crystal & functional & remark & result \\
\hline
amorphous Fe68Co20B12 & r2SCAN & a learned potential made the glass & dens. 7.701 g cm⁻³; average atomic coordination 12.5; mean bond length ⟨d⟩ 2.511 angstrom; energy of formation 0.0417 eV/atom \\
GePTeSe glass (atomic ratio Ge:P:Te:Se = 20:10:18:52) & r2SCAN & a learned potential made the glass & static relative permittivity 10.2 \\
Si–B–Na–O glass (18.6 at.% Si, 16.4 at.% B, 2.2 at.% Na and 62.8 at.% O) & r2SCAN & a learned potential made the glass & static relative permittivity 4.08 \\
amorphous Sn11Se45Te44 & r2SCAN & a learned potential made the glass & static relative permittivity 20.4 \\
amorphous As15Se73S12 & r2SCAN & a learned potential made the glass & static relative permittivity 8.30 \\
amorphous Si59Mg41 oxynitride with 9% N & r2SCAN & a learned potential made the glass & static relative permittivity 6.80 \\
amorphous Ge26Se45Te29 & r2SCAN with HSE06's shift & a learned potential made the glass; this method failed a lab check: Tauc gap, between like materials & theoretical E_Tauc 1.04 eV \\
B–Mg–Al–O glass (27.5 at.% B, 11.4 at.% Mg, 3.4 at.% Al and 57.7 at.% O) & r2SCAN+rVV10 & a learned potential made the glass & dens. 2.453 g cm⁻³; Young's modulus 71.8 GPa; average number of nearest neighbors per cation 3.77; mean bond length ⟨d⟩ 1.660 angstrom; energy of formation -2.70 eV/atom \\